## Rb₂CaMgSb₂ (space group No. 115)
PET-OMat-S (machine-learned potential) results
lowest Γ-point phonon frequency excluding acoustic modes (imaginary reported as negative): 58.26 1/cm